First-principles data

We ran LAK on r2SCAN geometries on an O atom (bonded to 2 In and 2 Zn at 1.96 to 2.22 Å) in non-crystalline In–Ga–Zn oxide with [In]:[Ga]:[Zn] = 1:2:1 (defect-free, quenched sample 7) (remark: such values missed their lab check; a learned potential made the glass) and found that its ¹⁷O C_Q is -1.81 MHz.
When an O atom (bonded to 2 In and 2 Zn; 3.30 Å from the defect) at an O vacancy holding one H (charge +1; as H on metal; the missing O was bonded to 2 In and 2 Zn; nearest metals Zn at 1.9 Å, In at 2.2 Å, In at 2.3 Å, Zn at 2.7 Å and In at 3.8 Å) in non-crystalline In-Zn oxide of metal composition In:Zn = 5:1 is calculated with r²SCAN (remark: such values missed their lab check; a learned potential made the glass), the ¹⁷O C_Q is 1.25 MHz and the electric-field-gradient (EFG) asymmetry η is 0.81.
We ran LAK on r2SCAN geometries on an O atom (bonded to 1 Ga and 2 Zn; 3.57 Å from the defect) at an O vacancy (charge +2; the missing O was bonded to 3 Ga; nearest metals Ga at 1.8 Å, Ga at 1.8 Å, Ga at 2.3 Å, Zn at 3.3 Å and Zn at 3.4 Å) in non-crystalline Ga-Zn oxide of metal composition Ga:Zn = 1:1 (remark: such values missed their lab check; a learned potential made the glass; includes a lasting rearrangement of the glass) and found that its ¹⁷O C_Q is 3.98 MHz.
When an O atom (bonded to 2 In and 2 Zn at 2.07 to 2.40 Å) in amorphous In-Zn oxide (In:Zn = 1:5) (defect-free, quenched sample 5) is calculated with LAK on r2SCAN geometries (remark: such values missed their lab check; a learned potential made the glass), the ¹⁷O C_Q is 4.02 MHz.
When an O atom (bonded to 3 In; 4.00 Å from the defect) at interstitial H (charge +1; as a hydroxyl; nearest metals Ga at 2.4 Å, In at 2.6 Å, In at 2.7 Å, In at 2.8 Å and In at 3.1 Å) in non-crystalline In-Ga oxide of metal composition In:Ga = 3:1 is calculated with HSE06 on r2SCAN geometries (remark: such values missed their lab check; a learned potential made the glass), the ¹⁷O C_Q is 6.98 MHz.
We ran HSE06 on r2SCAN geometries on an O atom (bonded to 4 In; 3.85 Å from the defect) at interstitial H (charge -1; as a hydroxyl; nearest metals In at 2.4 Å, In at 2.7 Å, In at 2.7 Å, In at 3.3 Å and In at 3.4 Å) in non-crystalline In-Zn oxide of metal composition In:Zn = 2:1 (remark: such values missed their lab check; a learned potential made the glass; it may ionize in a larger cell; metals trap two of the electrons, and in HSE06 such forms are almost never as stable as charge +1) and found that its ¹⁷O C_Q is 3.20 MHz.
When an O atom (bonded to 2 In and 1 Ga at 1.87 to 2.11 Å) in non-crystalline In–Ga–Zn oxide with [In]:[Ga]:[Zn] = 5:1:3 (defect-free, quenched sample 5) is calculated with LAK on r2SCAN geometries (remark: such values missed their lab check; a learned potential made the glass), the ¹⁷O C_Q is 5.16 MHz.
When an O atom (bonded to 4 Zn; 3.35 Å from the defect) at interstitial H (charge +1; as a hydroxyl; nearest metals Ga at 2.4 Å, In at 2.5 Å, Zn at 2.6 Å, Zn at 2.7 Å and In at 3.2 Å) in amorphous In-Ga-Zn oxide (In:Ga:Zn = 2:1:3) is calculated with HSE06 on r2SCAN geometries (remark: such values missed their lab check; a learned potential made the glass; includes a lasting rearrangement of the glass), the ¹⁷O C_Q is 1.60 MHz.
When an O atom (bonded to 2 In and 2 Ga at 1.90 to 2.30 Å) in non-crystalline In–Ga–Zn oxide with [In]:[Ga]:[Zn] = 2:3:1 (defect-free, quenched sample 6) is calculated with r2SCAN with semicore states (remark: such values missed their lab check; a learned potential made the glass), the ¹⁷O C_Q is 2.96 MHz.
We ran LAK on r2SCAN geometries on an O atom (of a hydroxyl; neighbours Ga at 2.03 Å (which has 5 O), In at 2.22 Å (6 O), In at 2.23 Å (5 O); H at 0.963 Å; 0.96 Å from the defect) at interstitial H (charge +1; as a hydroxyl; nearest metals Zn at 2.4 Å, Ga at 2.5 Å, Ga at 2.5 Å, In at 2.7 Å and In at 2.8 Å) in non-crystalline In–Ga–Zn oxide with [In]:[Ga]:[Zn] = 1:4:1 (remark: such values missed their lab check; a learned potential made the glass) and found that its ¹⁷O C_Q is -6.20 MHz and its electric-field-gradient (EFG) asymmetry η is 0.17.
We ran LAK on r2SCAN geometries on an O atom (bonded to 4 In at 2.06 to 2.31 Å) in In$_2$O$_3$ in the amorphous state (defect-free, quenched sample 6) (remark: such values missed their lab check; a learned potential made the glass) and found that its ¹⁷O C_Q is 3.18 MHz.
We ran LAK on r2SCAN geometries on an O atom (bonded to 1 In and 2 Ga; to 2 In and 2 Ga without the defect; 2.46 Å from the defect) at an O vacancy holding one H (charge +1; as H on metal; the missing O was bonded to 1 In and 2 Ga; nearest metals Ga at 1.9 Å, In at 2.3 Å, Ga at 2.8 Å, In at 3.5 Å and In at 3.6 Å) in amorphous In-Ga oxide (In:Ga = 1:1) (remark: such values missed their lab check; a learned potential made the glass) and found that its ¹⁷O C_Q is 5.02 MHz.
We ran HSE06 on r2SCAN geometries on an O atom (bonded to 2 Ga and 2 Zn; 3.32 Å from the defect) at an O vacancy (charge +2; the missing O was bonded to 1 In, 1 Ga and 2 Zn; nearest metals Ga at 2.0 Å, Zn at 2.1 Å, Zn at 2.5 Å, In at 2.7 Å and Ga at 3.5 Å) in non-crystalline In–Ga–Zn oxide with [In]:[Ga]:[Zn] = 1:3:2 (remark: such values missed their lab check; a learned potential made the glass; includes a lasting rearrangement of the glass) and found that its ¹⁷O C_Q is 2.42 MHz.
When an O atom (bonded to 3 Ga; 3.00 Å from the defect) at an O vacancy holding one H (charge +1; as H on metal; the missing O was bonded to 1 In and 2 Ga; nearest metals Ga at 1.9 Å, In at 2.3 Å, Ga at 2.5 Å, Ga at 2.8 Å and Ga at 3.5 Å) in amorphous In-Ga oxide (In:Ga = 1:2) is calculated with r²SCAN (remark: such values missed their lab check; a learned potential made the glass), the ¹⁷O C_Q is 5.81 MHz and the electric-field-gradient (EFG) asymmetry η is 0.20.
When an O atom (bonded to 1 Ga and 2 Zn; 3.05 Å from the defect) at an O vacancy holding one H (charge +1; as H on metal; the missing O was bonded to 1 Ga and 2 Zn; nearest metals Ga at 1.8 Å, Zn at 1.9 Å, Zn at 2.6 Å, Zn at 3.4 Å and Ga at 3.4 Å) in non-crystalline Ga-Zn oxide of metal composition Ga:Zn = 1:2 is calculated with LAK on r2SCAN geometries (remark: such values missed their lab check; a learned potential made the glass), the ¹⁷O C_Q is -3.88 MHz.
When an O atom (bonded to 4 Zn; 2.85 Å from the defect) at an O vacancy holding one H (charge +1; as H on metal; the missing O was bonded to 3 In and 2 Zn; nearest metals Zn at 1.9 Å, In at 2.1 Å, In at 2.5 Å, In at 2.7 Å and Zn at 2.7 Å) in non-crystalline In-Zn oxide of metal composition In:Zn = 1:2 is calculated with HSE06 on r2SCAN geometries (remark: such values missed their lab check; a learned potential made the glass), the ¹⁷O C_Q is 1.70 MHz.